Simulation summary

We ran PBE on WVO4 (space group Pmn21) and found that its lattice constant a is 2.838 angstrom, its b-axis lattice constant is 9.545 angstrom, its c is 4.792 angstrom, its theoretical density is 7.643 g/cc, its average nearest-neighbor distance ⟨d_NN⟩ is 1.937 angstrom and its minimum first-shell coordination distance d_min of V is 1.907 angstrom.

When Ga2TeSe (space group Fmmm) (-1% biaxial strain in the (001) plane) is calculated with PBE, the lattice constant a is 6.498 angstrom, the b-axis lattice constant is 11.22 angstrom, the c is 11.50 angstrom, the theoretical density is 5.484 g/cc, the average nearest-neighbor distance ⟨d_NN⟩ is 2.712 angstrom and the minimum first-shell coordination distance d_min of Ga is 2.468 angstrom.

We ran PBEsol on Ti2CrCN2 (space group P-3m1) and found that its lattice constant a is 2.990 angstrom, its c is 7.133 angstrom, its theoretical density is 5.647 g/cc, its average nearest-neighbor distance ⟨d_NN⟩ is 2.085 angstrom, its minimum first-shell coordination distance d_min of N is 2.053 angstrom and its longest N bond length in the first coordination shell is 2.114 angstrom.

We ran PBE on TaNbC2 (space group P-6m2) (P-6m2 order with 100% unlike pairs) and found that its lattice constant a is 3.721 angstrom, its c is 13.23 angstrom, its theoretical density is 9.352 g/cc and its average nearest-neighbor distance ⟨d_NN⟩ is 2.149 angstrom.

We ran PBE on LaNiLi (space group P-62m) and found that its lattice constant a is 7.287 angstrom, its c is 4.066 angstrom, its theoretical density is 5.450 g/cc, its average nearest-neighbor distance ⟨d_NN⟩ is 2.806 angstrom, its minimum first-shell coordination distance d_min of La is 2.995 angstrom and its longest La bond length in the first coordination shell is 3.326 angstrom.

When GeSi3O8 (space group C2) is calculated with PBEsol, the lattice constant a is 7.081 angstrom, the b-axis lattice constant is 7.072 angstrom, the c is 6.973 angstrom, the theoretical density is 2.709 g/cc, the average nearest-neighbor distance ⟨d_NN⟩ is 1.644 angstrom and the lattice angle β of the conventional cell is 90.28 degrees.

When Mg3Zn5O8 (space group Pm) (+1% uniaxial strain along [001]) is calculated with LDA, the lattice constant a is 7.526 angstrom, the b-axis lattice constant is 3.213 angstrom, the c is 7.630 angstrom, the theoretical density is 4.768 g/cc, the average nearest-neighbor distance ⟨d_NN⟩ is 1.950 angstrom and the minimum first-shell coordination distance d_min of O is 1.940 angstrom.

We ran PBE on CaOsO2Se (space group P4/mmm) (at 9 GPa) and found that its lattice constant a is 3.859 angstrom, its c is 5.210 angstrom, its theoretical density is 7.303 g/cc, its average nearest-neighbor distance ⟨d_NN⟩ is 2.225 angstrom, its minimum first-shell coordination distance d_min of Ca is 2.729 angstrom and its longest Ca bond length in the first coordination shell is 2.729 angstrom.

When Sc3AlN4 (space group P21/m) (-2.4% biaxial strain in the (001) plane) is calculated with r2SCAN, the lattice constant a is 5.272 angstrom, the b-axis lattice constant is 3.038 angstrom, the c is 10.40 angstrom, the theoretical density is 4.401 g/cc, the average nearest-neighbor distance ⟨d_NN⟩ is 2.142 angstrom and the minimum first-shell coordination distance d_min of Al is 2.069 angstrom.

When molybdenum(VI) oxide (space group Cmcm) (-1.2% uniaxial strain along [001]) is calculated with rev-vdW-DF2, the lattice constant a is 3.772 angstrom, the b-axis lattice constant is 14.59 angstrom, the c is 3.703 angstrom, the theoretical density is 4.693 g/cc, the average nearest-neighbor distance ⟨d_NN⟩ is 1.799 angstrom and the minimum first-shell coordination distance d_min of Mo is 1.679 angstrom. Experiment gives unstrained MoO3 (molybdite, Pnma) a density of 4.72 g/cm³.

When MnFe2Ge (space group R-3m) (+1.5% biaxial strain in the (0001) plane) is calculated with PBE (remark: doubtful), the lattice constant a is 4.087 angstrom, the c is 9.806 angstrom, the theoretical density is 8.401 g/cc, the average nearest-neighbor distance ⟨d_NN⟩ is 2.437 angstrom, the minimum first-shell coordination distance d_min of Fe is 2.422 angstrom and the longest Fe bond length in the first coordination shell is 2.904 angstrom.

When InCuO (space group P-42m) is calculated with PBEsol, the lattice constant a is 4.280 angstrom, the c is 11.05 angstrom, the theoretical density is 6.380 g/cc and the average nearest-neighbor distance ⟨d_NN⟩ is 1.995 angstrom.